DFT results

- amorphous sp² network of BN, one Ar atom, at one cell's lowest site, centred 3.17 Å from the nearest atom of the undisturbed glass, closest contact Ar to B 3.17 Å: r²SCAN+rVV10 (remark: not checked against measurements; the glass is a bond-switching model) solution energy (from the free gas, negative if bound) -0.37 eV, zero-point correction to the solution energy 0.01 eV